First-principles data

| crystal | space group | case | method | remark | result |
|---|---|---|---|---|---|
| Si | - | substitutional Au paired with interstitial O (Au$_\text{Si}$–O$_\text{i}$), global-minimum configuration found for each charge state | HSE06 | - | ΔE^f (q = +1, E$_{F}$ = E$_{v}$, hydrostatic, ΔV/V$_{0}$ = -1.5%) 126 meV; ΔE^f (q = +1, E$_{F}$ = E$_{v}$, hydrostatic, ΔV/V$_{0}$ = +1.5%) -123 meV; ΔE$_{f}$ at -2% biaxial strain in the (001) plane, lowest-energy defect orientation, q = +1, E$_{F}$ = E$_{VBM}$ -64 meV; ΔE$_{f}$ at +2% biaxial strain in the (001) plane, lowest-energy defect orientation, q = +1, E$_{F}$ = E$_{VBM}$ -212 meV; E$_{form}$(ε = -1%) − E$_{form}$(ε = 0), uniaxial σ ∥ [110], q = +1, E$_{F}$ = E$_{V}$, lowest-energy orientation -5 meV; E$_{form}$(ε = +1%) − E$_{form}$(ε = 0), uniaxial σ ∥ [110], q = +1, E$_{F}$ = E$_{V}$, lowest-energy orientation -120 meV |
| beta-Ga2O3 | C2/m | Be on Ga's site next to Sn on Ga's site, in its lowest form at each charge | HSE06 | not checked against measurements | hydrostatic strain-induced shift in formation energy for charge state q = 0 at ΔV/V = -1.5% -27 meV; hydrostatic strain-induced shift in formation energy for charge state q = 0 at ΔV/V = +1.5% 8 meV; strain-induced shift in formation energy under -2% in-plane biaxial strain on (001), charge state q = 0 -47 meV; strain-induced shift in formation energy under +2% in-plane biaxial strain on (001), charge state q = 0 33 meV; strain-induced shift in formation energy for charge state q = 0, uniaxial stress along [100], ε = -1% 5 meV; strain-induced shift in formation energy for charge state q = 0, uniaxial stress along [100], ε = +1% -9 meV |
| gallium phosphide (GaP) | - | P-site O paired with Ga-site Zn (O$_\text{P}$–Zn$_\text{Ga}$), global-minimum configuration found for each charge state | HSE06 | the pair may not be bound; not checked against measurements | ΔE^f (q = -2, E$_{F}$ = E$_{v}$, hydrostatic, ΔV/V$_{0}$ = -1.5%) -122 meV; ΔE^f (q = -2, E$_{F}$ = E$_{v}$, hydrostatic, ΔV/V$_{0}$ = +1.5%) 106 meV; ΔE$_{f}$ at -2% biaxial strain in the (001) plane, lowest-energy defect orientation, q = -2, E$_{F}$ = E$_{VBM}$ -564 meV; ΔE$_{f}$ at +2% biaxial strain in the (001) plane, lowest-energy defect orientation, q = -2, E$_{F}$ = E$_{VBM}$ -226 meV; E$_{form}$(ε = -1%) − E$_{form}$(ε = 0), uniaxial σ ∥ [110], q = -2, E$_{F}$ = E$_{V}$, lowest-energy orientation -211 meV; E$_{form}$(ε = +1%) − E$_{form}$(ε = 0), uniaxial σ ∥ [110], q = -2, E$_{F}$ = E$_{V}$, lowest-energy orientation -122 meV |
| bixbyite In2O3 | Ia-3 | Mg on In's site next to Mg on In's site, in its lowest form at each charge | HSE06 | the pair may not be bound; not checked against measurements | ΔE^f (q = -2, E$_{F}$ = E$_{v}$, hydrostatic, ΔV/V$_{0}$ = -1.5%) -107 meV; ΔE^f (q = -2, E$_{F}$ = E$_{v}$, hydrostatic, ΔV/V$_{0}$ = +1.5%) 90 meV; ΔE$_{f}$ at -2% biaxial strain in the (001) plane, lowest-energy defect orientation, q = -2, E$_{F}$ = E$_{VBM}$ -233 meV; ΔE$_{f}$ at +2% biaxial strain in the (001) plane, lowest-energy defect orientation, q = -2, E$_{F}$ = E$_{VBM}$ 38 meV; E$_{form}$(ε = -1%) − E$_{form}$(ε = 0), uniaxial σ ∥ [110], q = -2, E$_{F}$ = E$_{V}$, lowest-energy orientation -43 meV; E$_{form}$(ε = +1%) − E$_{form}$(ε = 0), uniaxial σ ∥ [110], q = -2, E$_{F}$ = E$_{V}$, lowest-energy orientation 8 meV |
| monoclinic HfO2 | P21/c | Ca on Hf's site next to interstitial H, in its lowest form at each charge | HSE06 | not checked against measurements | ΔE^f (q = -1, E$_{F}$ = E$_{v}$, hydrostatic, ΔV/V$_{0}$ = -1.5%) 166 meV; ΔE^f (q = -1, E$_{F}$ = E$_{v}$, hydrostatic, ΔV/V$_{0}$ = +1.5%) -159 meV; strain-induced shift in formation energy under -2% in-plane biaxial strain on (001), q = -1, E$_{F}$ = E$_{VBM}$ 407 meV; strain-induced shift in formation energy under +2% in-plane biaxial strain on (001), q = -1, E$_{F}$ = E$_{VBM}$ -357 meV; ΔE^f (q = -1, E$_{F}$ = E$_{v}$, σ ∥ [100], ε = -1%) 112 meV; ΔE^f (q = -1, E$_{F}$ = E$_{v}$, σ ∥ [100], ε = +1%) -116 meV |